Calculated properties

Cl4 Cu2 K1 Li1 [#23], point defect Li_Cu^{0}, simulation box of 32 atoms
functional: HSE
computed widest gap near the Fermi level: 3.797 eV
computed gap between filled and empty levels: 3.797 eV